First-principles data

Co7Ir [Fm-3m]; PBE; density: 10.92 g/cm³; energy above competing phases: 33 meV/atom; cohesive energy: 5.28 eV/atom; states at Fermi level: 1.37 per eV per atom
VReCl6 [P-31m]; r²SCAN+U; density: 3.39 g/cm³